Simulation summary

* polar orthorhombic (Pca21) HfO$_{2}$ with La on 6.25% of the cation sites and compensating vacancies on 1.56% of the O sites, ε$_{biax}$ = -3%, (001) film, one Hf$_{30}$La$_{2}$O$_{63}$ SQS, monodomain, axes: 1 long, 3 along P (P = 0 in fluorite): DFT (PBEsol) (remark: not checked against measurements) elastic stiffness coefficient c11 (Voigt notation) 421 GPa, elastic stiffness coefficient c22 (Voigt notation) 354 GPa, elastic stiffness coefficient c33 (Voigt notation) 393 GPa, elastic stiffness coefficient c23 (Voigt notation) 157 GPa, elastic stiffness coefficient c13 (Voigt notation) 154 GPa, elastic stiffness coefficient c12 (Voigt notation) 188 GPa
* amorphous GaZnO_x (Ga/Zn = 5/1), Ga atom (bonded to 4 O; 3.43 Å from the defect) at an O vacancy holding two H (charge 0; as two H on metals; the missing O was bonded to 3 Ga; nearest metals Ga at 1.6 Å, Ga at 2.0 Å, Ga at 2.1 Å, Ga at 3.5 Å and Ga at 3.5 Å): HSE06 on r2SCAN geometries (remark: such values missed their lab check; a learned potential made the glass) ⁷¹Ga quadrupolar coupling constant C_Q -23.1 MHz
* amorphous Ga2O3, Ga atom (bonded to 4 O; 3.79 Å from the defect) at interstitial H (charge +1; as a hydroxyl; nearest metals Ga at 2.5 Å, Ga at 2.6 Å, Ga at 2.6 Å, Ga at 3.2 Å and Ga at 3.3 Å): r2SCAN meta-GGA (remark: not checked against measurements; a learned potential made the glass; without the cell's charged background, about 0.2 eV higher per unit of positive charge; with the core hole its sign may differ) Ga 1s binding energy shift in the initial-state approximation, relative to the Ga mean in the pristine film 0.34 eV, initial-state contribution to the Ga 1s binding energy shift, referenced to the same atom with no defect present 0.07 eV
* amorphous InGaZnO$_{4}$ (a-InGaZnO$_{4}$), O atom (neighbours Ga at 1.91 Å (which has 5 O), Zn at 1.99 Å (4 O), In at 2.01 Å (5 O)), pristine, quenched model 2, 1 eV broadening, energies calibrated against the measured ZnO peak: r2SCAN with half a core hole (remark: not checked against measurements; a learned potential made the glass) X-ray absorption cross-section σ at O K-edge peak 1 of 2 1.25 Mb, peak absorption cross section at the oxygen K edge (2nd peak out of 2) 0.54 Mb
* Mg in place of Ti paired with a vacancy of O at the head-to-tail 90° domain wall on (101) in tetragonal PbTiO3, charge 0, defect at (0.5, 0.5, 0.5) and (0.5, 0.5, 0) of the non-polar parent's cell, one defect per 89 Å² of wall: r2SCAN on r2SCAN+rVV10 geometries (remark: not checked against measurements; a lower bound) overall barrier to wall passage through the defect, lower-barrier direction 0.387 eV, ΔE$_{barrier}$ for the DW to pass the defect, overall, harder direction 0.492 eV, clean-wall barrier for an equal wall area 0.047 eV
* CdI2-type RhTe$_{2}$, structure optimized with r2SCAN: LAK + Boltzmann transport with a constant mean free path (remark: not checked against measurements; without dispersion, so weakly bound layers or chains may lie too far apart) transverse orbital magnetoresistance Δρ/ρ at Bλ = 100 T nm (averaged over three axes) 0.74 %, transverse orbital magnetoresistance Δρ/ρ at Bλ = 1000 T nm (averaged over three axes) 24 %, longitudinal Lorentz-force magnetoresistance Δρ/ρ$_{0}$ (three-axis mean, B × mean free path = 100 T nm) 0.53 %, longitudinal Lorentz-force magnetoresistance Δρ/ρ$_{0}$ (three-axis mean, B × mean free path = 1000 T nm) 22 %
* gas-phase reaction CoCp(CO)2 + SiCl(OSiH3)3 → CoCl(CO)2 + Si(OSiH3)3(cyclo[CHCHCHCHCH]), second reactant: a molecular model of a chloride; surface modeled: silica: transition-state theory with Eckart tunneling on r2SCAN-D4//ωB97X-D3(BJ) (remark: not checked against measurements; needs a change of spin, so may be far slower) log10(k$_{∞}$/cm³ molecule⁻¹ s⁻¹) at 100 °C on the triplet surface -42.5, log10(k$_{∞}$/cm³ molecule⁻¹ s⁻¹) at 200 °C on the triplet surface -37.0, log10(k$_{∞}$/cm³ molecule⁻¹ s⁻¹) at 300 °C on the triplet surface -33.4, log10(k$_{∞}$/cm³ molecule⁻¹ s⁻¹) at 400 °C on the triplet surface -30.7
* isolated neutral Na–Ti atom pair, in the lowest electronic state located: scalar-relativistic r2SCAN excitation energy from the lowest to the next electron configuration found at 0.125 Å 0.64 eV, excitation energy from the lowest to the next electron configuration found at 0.15 Å 0.06 eV, excitation energy from the lowest to the next electron configuration found at 0.2 Å 0.48 eV, excitation energy from the lowest to the next electron configuration found at 0.25 Å 0.11 eV, excitation energy from the lowest to the next electron configuration found at 0.3 Å 0.30 eV, excitation energy from the lowest to the next electron configuration found at 0.35 Å 0.63 eV
* tetragonal TiAl$_{3}$ (I4/mmm), random distribution of titanium vacancies, DO22 structure, 3.1 defects/100 lattice sites = 12% of Ti positions: r2SCAN on PBEsol geometries approx. Ti share of PDOS(E$_{F}$) 84 %, approx. Al share of PDOS(E$_{F}$) 16 %
* Si(100)-(2×1) surface made up of H–Si–Si–OH dimers with all OH groups on one side of the row, gain peak (mostly the antisymmetric C-H stretch of CH3 bonded to N) in the infrared difference spectrum (after less before, reacting groups only, field normal to the surface, 20 cm-1 line width) of the step O-H* + Hf(NEtMe)4 → O-Hf(NEtMe)3* + HNEtMe, 1.2 nm² per periodic cell: r2SCAN+rVV10 (remark: the product may have lower forms) harmonic frequency ω 2996 cm-1
* gaseous AlH(CH3)Cl, 10 Pa in 100 Pa of N2: unimolecular rate theory on ωB97M(2)//PBE0-D3(BJ) (remark: the same calculation in ωB97M-V missed its lab check on main-group rates) decadic logarithm of the overall unimolecular decomposition rate by single-step reactions, in s⁻¹, at 100 °C -29.6, decadic logarithm of the overall unimolecular decomposition rate by single-step reactions, in s⁻¹, at 200 °C -20.5, decadic logarithm of the overall unimolecular decomposition rate by single-step reactions, in s⁻¹, at 300 °C -14.4, decadic logarithm of the overall unimolecular decomposition rate by single-step reactions, in s⁻¹, at 400 °C -10.1, temperature for a total one-step unimolecular decomposition rate of 0.01 s⁻¹ 735 °C
* Pb-substituted SiGe (F-43m, Ge-site dopant fraction 6.25%, dopant concentration 1.5×10²¹ cm⁻³), ordered alloy, periodically repeated neutral dopants, lattice constants fixed at the undoped r2SCAN values, no SOC: TASK on r2SCAN geometries (remark: not checked against measurements) energy separation of the L valley from the lowest conduction band minimum in the undoped crystal 0.541 eV, L-valley energy shift with respect to the CB edge due to doping 0.030 eV